AlH3(N(CH3)3) adsorbed on Al/Ni-terminated NiAl(110) precovered with 1.2 iPr-amd per nm², 1.64 nm² cell, iPr-amd: N,N'-diisopropylacetamidinate / rev-vdW-DF2 / d(Al_ads–Ni_surf), shortest: 2.42 Å / shortest bond from adsorbate Al to surface Al: 2.83 Å / d(H_ads–Ni_surf), shortest: 1.56 Å / length of the Al–N bond in the adsorbed state: 2.12 Å / r_max(C–N), adsorbate-internal bonds: 1.49 Å / r_max(Al–H), adsorbate-internal bonds: 1.85 Å
AlMe2(OiPr) adsorbed on bare Ni(111), coverage 1.20 per nm², intact / vdW-DF2 (remark: at best metastable, as a reacted form is lower in r2SCAN+rVV10) / length of the shortest adsorbate-to-surface Al-Ni bond: 2.54 Å